Calculated properties

- orthorhombic antimony triselenide: r2SCAN meta-GGA theoretical band gap 1.08 eV; vs experiment: band gap 1.2 eV (orthorhombic, 0 K, approximate)
- ordered Hf0.5Zr0.5O2 in R-3m, #166, at 1.5 GPa: r2SCAN meta-GGA change in volume -0.552 %
- Ag1 Ga1 H4 O4 in P2/m, #10, at 1 GPa: HSE06@PBE theoretical smallest direct gap 2.847 eV
- ordered Ta0.5Nb0.5S0.5Se1.5 in P3m1, #156, under biaxial strain of +3% in the (0001) plane, other dimensions fixed: PBE+D3(BJ) (remark: doubtful) density of states within about 0.4 eV of the Fermi level 0.703 states/eV per atom